According to MACE-MPA-0 (machine-learned potential), tetragonal In<sub>2</sub>Mn<sub>2</sub>NbTa<sub>3</sub> (space group I4/mmm, No. 139) has a B<sub>0</sub> of 124 GPa.
At the MACE-MPA-0 (machine-learned potential) level, orthorhombic GaZnPdIr<sub>2</sub>FeTi<sub>2</sub> (space group I2<sub>1</sub>2<sub>1</sub>2<sub>1</sub>, No. 24) shows a B<sub>0</sub> of 184 GPa.
At the SevenNet-l3i5 (machine-learned potential) level, tetragonal Be<sub>2</sub>SrPAs (space group I4mm, No. 107) shows a B<sub>0</sub> of 59 GPa.
According to r²SCAN, tetragonal AgSbF<sub>4</sub> (space group P4/mmm, No. 123) has a B<sub>0</sub> of 87 GPa.
At the rVV10 level, tetragonal CoMnTe<sub>2</sub> (space group P-4m2, No. 115) (remark: doubtful) shows a B<sub>0</sub> of 15 GPa.
According to PBEsol, rhombohedral YLaO<sub>3</sub> (space group R-3, No. 148) has a B<sub>0</sub> of 125 GPa.
At the HSE06 level, orthorhombic Zn<sub>3</sub>BeSe<sub>2</sub>S<sub>2</sub> (space group Cmm2, No. 35) shows a B<sub>0</sub> of 73 GPa.
According to PBEsol, monoclinic Mo<sub>4</sub>As<sub>3</sub>P (space group Pm, No. 6) has a B<sub>0</sub> of 198 GPa.
According to PET-MAD-S 1.6 (machine-learned potential), orthorhombic Pt<sub>5</sub>Ti (space group Cmmm, No. 65) has a B<sub>0</sub> of 209 GPa.
According to PBEsol, monoclinic Ga<sub>3</sub>AlLa<sub>4</sub> (space group C2/m, No. 12) has a B<sub>0</sub> of 61 GPa.
According to PBEsol, trigonal MoW<sub>2</sub>SiC<sub>4</sub> (space group P3m1, No. 156) has a B<sub>0</sub> of 245 GPa.
According to MACE-MPA-0 (machine-learned potential), monoclinic Al<sub>5</sub>Co<sub>2</sub>Ti<sub>4</sub> (space group P2/m, No. 10) has a B<sub>0</sub> of 122 GPa.